* boundary diffusion of Al in fcc Ir along the Σ11 (113)[1-10] symmetric tilt boundary: DFT-PBEsol (remark: the same calculation in r2SCAN missed its lab check) diffusion barrier of the Al_IrV_Ir pair along [1-10] 1.36 eV, diffusion barrier of the Al_IrV_Ir pair along [33-2] 2.58 eV